First-principles data

Formula, Symmetry, Theory, ΔH_mix relative to CdBr2 (R-3m) and CdCl2 (R-3m) [meV per atom]
ordered CdBr0.75Cl1.25, "Pm, #6", r2SCAN+D4, 3.178